First-principles data

Compound & Symmetry & Theory & Remark & ΔEf [eV atom⁻¹] \\
\hline
rhombohedral MgSc2N & R-3m & r²SCAN & - & -1.10 \\
IrPTe & Pca21 & LDA & doubtful: it includes the strain energy of another functional's geometry & -0.56 \\
orthorhombic AgTaTe3 & Cmcm & BLYP & doubtful: it includes the strain energy of another functional's geometry & -0.04 \\
orthorhombic Sr2Mg2HfScPt4 & C222 & optPBE-vdW & - & -0.95 \\
rhombohedral BiAlSb2S6 & R3m & rVV10 & - & -0.54 \\
tetragonal LaYPt2B2N2 & P4mm & PET-OMat-S (machine-learned potential) & - & -1.16 \\
trigonal TiV2S4Se2 & P-3m1 & vdW-DF2 & - & -1.04 \\
tetragonal Ca2AgSn & P4/mmm & GGA-PBEsol & - & -0.51 \\